Simulation summary

Y2CrN2O2 in P-6m2, at 2.5 GPa
functional: PBE
density of states within about 0.2 eV of the Fermi level: 0.148 states/eV per atom
spin polarisation near the Fermi level: 24.31 %
largest spin moment on one atom: 1.443 μB

CoZn in #187, +0.75% biaxial strain parallel to (0001)
functional: WC
density of states within about 0.2 eV of the Fermi level: 1.140 states/eV per atom
mean Fermi velocity: 2.576 10⁵ m/s
spin polarisation near the Fermi level: -60.77 %
largest spin moment on one atom: 1.327 μB

S<sub>2</sub>Se<sub>2</sub>VW in #187, constrained to the WMoS<sub>2</sub>Se<sub>2</sub> lattice
functional: PBE+D3(BJ)
density of states within about 0.2 eV of the Fermi level: 0.227 states/eV per atom
spin polarisation near the Fermi level: -5.88 %
largest spin moment on one atom: 0.809 μB

ScGe in Cmcm, -1% biaxial strain in the (100) plane
functional: BLYP
density of states within about 0.2 eV of the Fermi level: 0.516 states/eV per atom
mean Fermi velocity: 4.180 10⁵ m/s

ordered Zr<sub>0.5</sub>Hf<sub>0.5</sub>MoSi<sub>2</sub> in #25
functional: PBE
density of states within about 0.2 eV of the Fermi level: 0.566 states/eV per atom

B2 W<sub>0.5</sub>Mo<sub>0.5</sub>
functional: r2SCAN
density of states within about 0.2 eV of the Fermi level: 0.479 states/eV per atom
mean Fermi velocity: 6.603 10⁵ m/s
shear modulus (Hill average): 143.7 GPa
Young's modulus (Hill average): 371.2 GPa
elastic constant C11: 524.2 GPa
elastic constant C12: 182.6 GPa

AsGa<sub>2</sub>N in #156, constrained to the Ga<sub>2</sub>NP lattice
functional: PBEsol
density of states within about 0.2 eV of the Fermi level: 0.098 states/eV per atom

YS in Fm-3m, on the lattice of ScS
functional: WC
density of states within about 0.2 eV of the Fermi level: 0.379 states/eV per atom
mean Fermi velocity: 10.19 10⁵ m/s

Co3Ni in P2/m
functional: r2SCAN
density of states within about 0.2 eV of the Fermi level: 0.758 states/eV per atom
spin polarisation near the Fermi level: -65.00 %
largest spin moment on one atom: 1.841 μB

In<sub>2</sub>O<sub>6</sub>PbZn in #187
functional: PBEsol
density of states within about 0.2 eV of the Fermi level: 0.234 states/eV per atom

FeNO<sub>2</sub>Sr in #123, under 5 GPa
functional: PBEsol
density of states within about 0.2 eV of the Fermi level: 0.435 states/eV per atom
spin polarisation near the Fermi level: -13.65 %
largest spin moment on one atom: 1.830 μB

Ge<sub>2</sub>TaZr in #25, -1.6% [010] uniaxial strain
functional: PBEsol
density of states within about 0.2 eV of the Fermi level: 0.532 states/eV per atom
energy relative to the unstrained cell: 2.901 meV/atom
uniaxial stress, positive in tension: -3.253 GPa

AgIrMoW in #25, constrained to the WMoIrCu lattice
functional: LAK
density of states within about 0.2 eV of the Fermi level: 0.574 states/eV per atom
mean Fermi velocity: 4.508 10⁵ m/s

TaNb3As2P2 in Cm
functional: LDA
density of states within about 0.2 eV of the Fermi level: 0.174 states/eV per atom

Ni<sub>2</sub>Si<sub>2</sub>Y in #139, under 8 GPa
functional: PBEsol
density of states within about 0.2 eV of the Fermi level: 0.590 states/eV per atom

La2CdSiO6 in P4/mmm, on the lattice of La2CoSiO6
functional: WC
remark: doubtful
density of states within about 0.2 eV of the Fermi level: 0.103 states/eV per atom

hexagonal close-packed Os, (0001)-plane biaxial strain: +2.25%, cell clamped out of plane
functional: r2SCAN
density of states within about 0.2 eV of the Fermi level: 0.583 states/eV per atom
mean Fermi velocity: 7.817 10⁵ m/s
energy relative to the unstrained cell: 41.91 meV/atom
mean in-plane stress, positive in tension: 19.96 GPa

ordered ZrSe<sub>1.5</sub>Te<sub>0.5</sub> in #8, +1% biaxial strain parallel to (100)
functional: PBE+D3(BJ)
density of states within about 0.2 eV of the Fermi level: 0.125 states/eV per atom
energy relative to the unstrained cell: 1.554 meV/atom
mean in-plane stress, positive in tension: 1.030 GPa

SSnTe in #160, constrained to the ReSTe lattice
functional: r2SCAN+D3(BJ)
density of states within about 0.2 eV of the Fermi level: 0.425 states/eV per atom
mean Fermi velocity: 9.110 10⁵ m/s

ordered Ir<sub>2</sub>Ge<sub>0.5</sub>Si<sub>0.5</sub> in #166
functional: PBE
density of states within about 0.2 eV of the Fermi level: 0.867 states/eV per atom

NiP in #194
functional: AM05
density of states within about 0.2 eV of the Fermi level: 0.419 states/eV per atom
mean Fermi velocity: 5.872 10⁵ m/s

Al<sub>6</sub>TaW in #123
functional: r2SCAN
density of states within about 0.2 eV of the Fermi level: 0.536 states/eV per atom

Ga3AlN2As2 in P3m1, at 2.5 GPa
functional: r2SCAN+D3(BJ)
density of states within about 0.2 eV of the Fermi level: 0.119 states/eV per atom

AuBiS<sub>2</sub> in #156
functional: LDA
density of states within about 0.2 eV of the Fermi level: 0.258 states/eV per atom
mean Fermi velocity: 5.351 10⁵ m/s